Q: What does binary-encounter-Bethe (BEB) theory on Hartree-Fock orbitals with an ωB97M-V threshold give for gaseous Sc(NH2)2 (name: diamidoscandium) (remark: not checked against measurements; Hartree-Fock's electronic state may differ from DFT's)?
A: The total electron-impact ionization cross section at 8 eV is 0.789 Å², the total electron-impact ionization cross section at 10 eV is 1.38 Å², the total electron-impact ionization cross section at 12 eV is 2.19 Å², the total electron-impact ionization cross section at 15 eV is 3.39 Å², the total electron-impact ionization cross section at 20 eV is 5.34 Å² and the total electron-impact ionization cross section at 30 eV is 7.73 Å².